Calculated properties

Q: What does GGA-PBEsol give for GeHfNbO8Ti in P222, No. 16 (remark: doubtful: the cell and its end members may not have kept one structure)?
A: The energy relative to the composition-weighted average of HfNbTi2O8 and HfNbGe2O8 in their P422 forms is -33.39 meV atom⁻¹.